vdW-DF2 predicts that TiCl4 adsorbed on bare Ru(0001) (coverage 0.99 per nm², intact) (remark: the same calculation in r2SCAN+rVV10 missed its lab check) has an E$_{ads}$ (negative for stable adsorption) of -1.78 eV.